Simulation summary

Crystal, Symmetry, Case, Method, Remark, Result, observed
BaTiNiAs2, -, "(100) film, about 12 Å thick", hybrid DFT (HSE06), doubtful, E_vac − E_VBM 3.80 eV, -
CrRu3, P63/mmc, "(0001) surface, 4.2 Å film", DFT (r2SCAN), -, density of states within about 0.2 eV of the Fermi energy 1.123 states/eV per atom, -
CrNi3Mo4B4, Aem2, -, DFT (r2SCAN), -, avg. distance from Ni to its 4 NNs 2.190 Å, -
SnZrO3, R-3, "isolated sheet, N = 3 layers", DFT (LDA), -, calculated lowest direct bandgap 2.893 eV, -
Ba3Ga2, P4/mbm, "V_Ga× center, 40-atom supercell, Ba-rich conditions", SOGGA, doubtful: it includes the strain energy of another functional's geometry, E_f 0.11 eV, -
MnGaGe, I4/mmm, -, DFT (r2SCAN), -, density of states within about 0.2 eV of the Fermi energy 0.522 states/eV per atom; spin polarisation near the Fermi level -20.49 %; highest spin magnetic moment among all atomic sites 3.272 μB, "MnGaGe (Cu2Sb type, P4/nmm): ordered moment = 1.66 μB (for Mn, M(I) site)"
Y3Ru3Ga8, C2/m, "Fe substituting for Ru (4-fold site), 1 in 6", DFT-PBEsol, -, density of states within about 0.4 eV of the Fermi energy 0.584 states/eV per atom; spin polarisation near the Fermi level -11.77 %; net spin magnetic moment per cell 2.318 μB; highest spin magnetic moment among all atomic sites 2.233 μB, -
Sr2PtZn3Ga4, C222, "Au_Zn center (5-fold site), 1/9 substitution", DFT (r2SCAN), -, lattice constant a 6.145 Å; length of lattice vector b 6.152 Å; length of lattice vector c 10.65 Å; ⟨d⟩ from the doped site to its 5 NNs 2.636 Å; ΔV_atom/V_atom 0.496 %, -
Co2PdPtNi5, Cm, -, hybrid DFT (HSE06), doubtful: the cell isn't fully relaxed, atomic volume 12.6 Å^3/atom, -
wolframite-type MgWO4, P2/c, "(001) surface, 7.4 Å film", PBE0@PBE, -, conduction band minimum below the vacuum level 3.17 eV, -
Sc5S7, C2/m, "Se_S center (site 4 of 4), 1/21 substitution", r2SCAN+D3(BJ)-ATM, -, density of states within about 0.4 eV of the Fermi energy 0.238 states/eV per atom, -
Mg3ScAlSiO8, Cm, -, rigid-ion Morse (force field), -, largest normal-mode wavenumber at the simulation cell's Brillouin-zone center 915.0 1/cm, -